Computed values

[r²SCAN+U] Rb₃Sr₂UO₆ in C2/m, at 300 K: 3rd-order/2nd-order force ratio in percent for thermal displacements with classical statistics = 18, percentage share of four-phonon interactions in the scattering of heat-conducting phonons = 13, tunnelling contribution as a percentage of thermal conductivity = 8
[DFT (r2SCAN)] Mg₆HfO₈ in Fm-3m, at 600 K: 3rd-order/2nd-order force ratio in percent for thermal displacements with classical statistics = 20, percentage share of four-phonon interactions in the scattering of heat-conducting phonons = 10, tunnelling contribution as a percentage of thermal conductivity = 18
[DFT (r2SCAN)] Ca₂Pt₃O₈ in C2/m, at 600 K: 3rd-order/2nd-order force ratio in percent for thermal displacements with classical statistics = 19, percentage share of four-phonon interactions in the scattering of heat-conducting phonons = 7, tunnelling contribution as a percentage of thermal conductivity = 4
[DFT (r2SCAN)] Ca₂BN₂H in Pnma, at 600 K: 3rd-order/2nd-order force ratio in percent for thermal displacements with classical statistics = 24, percentage share of four-phonon interactions in the scattering of heat-conducting phonons = 25, tunnelling contribution as a percentage of thermal conductivity = 21